Calculated properties

compound  symmetry  case  method  remark  result
TiAl  I41/amd  -  PBEsol+DMFT  -  largest screened d-shell local moment in the paramagnetic phase 0.135 μB; maximum instantaneous local moment of a d shell 1.659 μB
RbHS  Cmcm  (100) slab, 12.2 Å thick film  DFT-PBEsol  -  ionization potential (IP) 4.29 eV
intermetallic SrCu4Sn  F-43m  Fe_Cu, substitution level 1/16  hybrid DFT (HSE06)  doubtful: it includes the strain energy of another functional's geometry  ΔE_sub 0.66 eV
Ga4In8Sb5P7  C2  -  DFT (r2SCAN)  -  reciprocal of the direction-averaged inverse hole effective mass 0.085 m_e; mixing energy relative to In2GaP3 and In2GaSb3 in the P-4m2 structure 50.60 meV atom⁻¹
yttrium indium carbide Y6In2C  Fm-3m  P_C, substitution level 1/4  DFT (LDA)  -  average DOS within approximately ±0.4 eV of the Fermi level 0.705 states/eV per atom
CsInBiH  P3m1  (11-20) surface, 4.8 Å film  hybrid DFT (HSE06)  -  slab thickness d between the centres of the outermost atoms 4.662 Å; min. internuclear distance 1.795 Å
intermetallic RuCo2Ni3Al6  Pmm2  -  SCAN  -  theoretical bandgap 0.00 eV
c-Zr3N4  I-43d  Rh substituting for Zr, 8.33% Rh  DFT (r2SCAN)  -  a 6.783 Å; ⟨d⟩ from the doped site to its 8 NNs 2.335 Å; per-atom volume change ΔV/V_0 0.293 %
Ag4TeSe2S3  C2/m  -  LAK  -  volume 22.2 Å^3/atom
Ir3Ge  I4/mcm  (101) surface, 8.8 Å film  DFT (r2SCAN)  -  average DOS within approximately ±0.2 eV of the Fermi level 0.746 states/eV per atom
Pd6AuZn  P4/mmm  -  MS-PBEl  -  average DOS within approximately ±0.4 eV of the Fermi level 0.921 states/eV per atom
intermetallic Ba2MgAu  R3m  (11-20) slab, 14.2 Å thick film  r2SCAN+SOC  -  average DOS within approximately ±0.2 eV of the Fermi level 0.895 states/eV per atom
Li2Cu2TiS4  I-42m  (001) surface, 11.2 Å film  HISS  -  ionization potential (IP) 4.81 eV
enargite (Cu3AsS4)  -  Sn_Cu (site 2 of 2), substitution level 1/12  DFT-PBEsol  -  average DOS within approximately ±0.4 eV of the Fermi level 0.432 states/eV per atom
VCrPd6  P4/mmm  neutral Cr vacancy, 32-atom cell  DFT-PBEsol  -  average DOS within approximately ±0.4 eV of the Fermi level 1.038 states/eV per atom; spin polarization near the Fermi level 34.52 %; net spin magnetic moment per cell 9.107 μB; maximum local spin moment 3.033 μB
intermetallic PdCuZnAl  P4mm  neutral Va_Cu, 32-atom host supercell, chemical potentials taken from the elemental phases  hybrid DFT (HSE06)  doubtful: it includes the strain energy of another functional's geometry  E_f 0.61 eV
ZnRhF6  R-3  -  hybrid DFT (HSE06)  -  theoretical bandgap 2.19 eV
intermetallic LaPdCuSn2  P4/nmm  (100) slab, 6.7 Å thick film  MACE-MPA-0 (machine-learned potential)  -  γ_surf 0.88 J/m²
Sc2In3Ga3N8  Cm  neutral Ga vacancy (site 1 of 3), 32-atom cell, from the pure elements  SCAN+rVV10  doubtful: it includes the strain energy of another functional's geometry  E_f 6.71 eV
CdNaPS4  I-4  -  DFT (r2SCAN)  doubtful  effective mass of electrons 0.47 m_e
strontium calcium zinc arsenide SrCaZnAs2  Cmc21  (100) slab, 8.5 Å thick film  DFT-PBEsol  -  ionization potential (IP) 3.79 eV
hafnium zirconium vanadium nitride HfZrVN3  Imm2  (010) slab, 6.7 Å thick film  PBEsol+DMFT  -  theoretical bandgap 0.00 eV
Au2Cu3In  P-62m  (10-10) surface, 4.2 Å film  DFT (r2SCAN)  doubtful  average DOS within approximately ±0.2 eV of the Fermi level 0.252 states/eV per atom
TlLi2AsSe4  I-42m  -  DFT-PBEsol  -  bulk modulus B_0 27 GPa